Calculated properties

Formula  Symmetry  Case  Theory  Remark  Result  lab value
diopside (CaMgSi2O6)  C2/c  -  DFT (r2SCAN)  -  ion-clamped dielectric constant (r²SCAN) 2.85  -
DySc2Ru2Ir  P4/mmm  -  DFT (r2SCAN)  4f moments left out  net magnetic moment μ 0.00 μB/atom  -
Pb2P2O7  P-1  temperature: 300  Boltzmann equation in PET-MAD, on a structure that the potential relaxed and DFT didn't  -  mean lattice thermal conductivity κ_L at 300 K (BTE, machine learning potential) 0.80 W m⁻¹ K⁻¹; lattice thermal conductivity (LTC) along the highest-LTC direction, MLFF-based BTE, 300 K 0.88 W m⁻¹ K⁻¹; smallest principal value of the MLIP-based BTE lattice thermal conductivity tensor at 300 K 0.69 W m⁻¹ K⁻¹; highest-to-lowest directional ratio of lattice thermal conductivity κ_l at 300 K obtained by solving the BTE with a machine learning potential (MLP) 1.29; mean phonon thermal conductivity κ_ph at 300 K for isotopically pure material (Boltzmann transport, machine-learned force field) 0.80 W m⁻¹ K⁻¹; mean relative phonon linewidth at 300 K (BTE, machine-learning potential) 6.65 %  -
MnVO3  Cc  -  DFT (r2SCAN)  -  bulk modulus B_0 193 GPa  -
GaAlAs2  P3m1  carriers: electrons, level: amset-hse06, length: 16, thickness: 5, oxide: 1, gates: 2, supply: 0.7, off: -8  hybrid DFT (HSE06)  -  n-FET subthreshold swing 66 mV per decade; n-MOSFET drain-induced barrier lowering 40 mV/V; channel electron mobility in the transport direction 2730 cm²/Vs; Fröhlich scattering rate of electrons in the channel 6.1 per ps  -
Sc2SbTe  P4/mmm  spin-orbit: if heavy  the Boltzmann equation for a metal (r2SCAN, scaled by Ziman's formula, with PBEsol's spin-orbit correction)  -  ρ_ph(77 K) from Ziman's formula (r2SCAN, with any SOC correction) 4.12 μΩ·cm  -
HfTiO4  P21212  -  r2SCAN+rVV10  -  mass per unit volume 7.20 g/cm3; energy relative to the most stable decomposition products 45 meV atom⁻¹; cohesive energy 7.41 eV per atom  HfTiO4 (Pbcn): density = 7.21 g/cm³
LaPd3Se4  Pm-3n  -  r2SCAN, Reuss's bound at 300 K  -  B_R (300 K, r2SCAN) 88.4 GPa  -
Na3MgHgSbO6  C2  -  DFT (r2SCAN)  -  atomic volume 12.1 Å³/atom  -
MgZnS2  Pna21  -  hybrid DFT (HSE06)  -  atomic volume 21.4 Å³/atom  -
LiAlO2  Pnma  -  r2SCAN+rVV10  -  formation energy per atom -2.97 eV per atom  LiAlO2 (phase not stated): formation enthalpy = -3.0799 eV/atom (298 K)
HfTiV4  R3m  -  DFT (r2SCAN)  -  mass per unit volume 7.47 g/cm3; energy relative to the most stable decomposition products 78 meV atom⁻¹; cohesive energy 4.88 eV per atom; electronic DOS g(E_F) 1.37 per eV per atom  -
NdAl(BO3)2  R-3  -  DFT (r2SCAN)  -  mass per unit volume 4.67 g/cm3; energy relative to the most stable decomposition products 19 meV atom⁻¹  -
Sc4Pt3Au  Im-3m  -  DFT (r2SCAN)  -  net magnetic moment μ 0.00 μB/atom  -
LaAlTeO6  P312  temperature: 300  DFT (r2SCAN)  -  lattice thermal conductivity along the c axis at 300 K (BTE, r2SCAN) 7.24 W m⁻¹ K⁻¹  -
Sc3H2S2(10-14) slab  R-3m  -  DFT (r2SCAN)  -  work function Φ 3.46 eV  -
Cs2NiTe2  Pnnm  -  Boltzmann transport at a constant relaxation time (r2SCAN's bands fitted to HSE06's, with spin-orbit coupling)  -  maximum n-type power factor at 600 K (τ = 10 fs) 57.4 μW/(cm K²); maximum n-type power factor along the best axis at 600 K (τ = 10 fs) 169.9 μW/(cm K²); peak thermoelectric power factor (PF) for holes at 600 K with a constant relaxation time of 10 fs 10.3 μW/(cm K²); maximum p-type power factor along the best axis at 600 K (τ = 10 fs) 35.7 μW/(cm K²); conductivity mass for n-type doping of 10²¹ cm⁻³ at 600 K 1.02 m0; thermoelectric power for 10²¹ electrons/cm³ at 600 K assuming a constant relaxation time -141 uV/K  -
PtSe  P42/mmc  (103) surface  DFT (r2SCAN)  perhaps lowered by a distortion  surface energy per unit area 0.93 J/m2  -
NaPt3O6  Cmmm  -  DFT (PBEsol)  -  intrinsic resistivity at 300 K 16.4 μΩ·cm  -
Ba4SrSn5O15  P4/mmm  -  r2SCAN+rVV10 with independent particles and HSE06's gap, at long wavelengths  -  long-wavelength birefringence in the independent-particle approximation 0.000; long-wavelength refractive index (IPA) 1.98  -
CaBi6S4  R-3m  -  DFT (r2SCAN)  -  bulk modulus B_0 27 GPa  -
KCoO2  P21/c  -  r2SCAN+U+rVV10  -  net magnetic moment μ 0.00 μB/atom  -
HfTaC2(001) slab  I41/amd  -  DFT (r2SCAN)  -  surface energy per unit area 1.76 J/m2  -
rhombohedral BaTiO3  -  -  r2SCANh  -  calculated direct gap E_g^dir 4.13 eV; calculated electronic band gap E_g with SOC included 3.75 eV; mass per unit volume 5.99 g/cm3; energy relative to the most stable decomposition products -40 meV atom⁻¹  BaTiO3 (perovskite, P4mm): band gap = 3.3 eV (approximate); BaTiO3 (phase not stated): density = 6.02 g/cm³ (with 0.45 wt% Fe2O3); BaTiO3 (tetragonal, P4mm): smallest direct gap = 3.05 eV (single crystal, 298 K, from k^2 extrapolation, optical absorption edge)
Al2O3  C2/m  -  a learned potential, quasi-harmonic to first order, on a structure that the potential relaxed and DFT didn't  -  orientationally averaged coefficient of linear thermal expansion α at 300 K from a machine-learned interatomic potential 4.1 ×10⁻⁶ K⁻¹; mean linear thermal expansion coefficient from 300 to 1000 K predicted by a machine-learning potential 6.0 ×10⁻⁶ K⁻¹; MLIP-predicted mode-averaged Gruneisen parameter at T = 300 K 0.90; thermal pressure coefficient αK_T at 300 K (MLIP) 2.52 MPa/K  Al2O3 (sapphire, R-3c): linear thermal expansion coefficient = 7.5 10⁻⁶/K; Al2O3 (α, R-3c): Grüneisen parameter = 1.32
BiScO4  P-421m  -  r2SCAN+rVV10  -  atomic volume 12.8 Å³/atom  -
Te7S  P3221  temperature: 600, bands: hse06, carriers: electrons, doping: 19  perturbation theory (r2SCAN)  -  AMSET input high-frequency relative permittivity 27.0  -
Cu2GeO3  Cmc21  temperature: 600, bands: hse06, carriers: holes, doping: 19  AMSET without the carriers' screening of phonons (r2SCAN's bands fitted to HSE06's, with spin-orbit coupling)  -  Seebeck coefficient calculated with AMSET at 600 K and a hole concentration of 10¹⁹ cm⁻³ 472 uV/K; maximum p-type power factor at 600 K from AMSET 3.5 μW/(cm K²); maximum p-type power factor along the best axis at 600 K from AMSET 6.6 μW/(cm K²); p-type power factor anisotropy at 600 K (AMSET, best-axis peak over worst-axis value at the same doping) 19.6; peak p-type ZT at 600 K with an assumed lattice thermal conductivity 0.18  -
Ga4Si3P4N12  P-43n  -  hybrid DFT (HSE06)  -  calculated energy gap 5.64 eV  -
BaNd2CuO5  Pnma  -  r2SCAN+U  -  formation energy per atom -2.92 eV per atom  -
ScZrNb2N4  R-3m  -  DFT (PBEsol)  -  atomic volume 10.9 Å³/atom  -
LiCa2SbO(211) slab  P4/mmm  -  r2SCAN+rVV10  -  surface energy per unit area 1.00 J/m2  -